Calculated properties

Calculations on cubic ScTiFeCo (F-43m) with DFT (r2SCAN) yield a modulus of elasticity in shear of 72 GPa and a Young's modulus of 181 GPa.
With DFT (r2SCAN), we obtain for monoclinic CuAlSi2As4 (Pc) a modulus of elasticity in shear of 49 GPa and a Young's modulus of 123 GPa.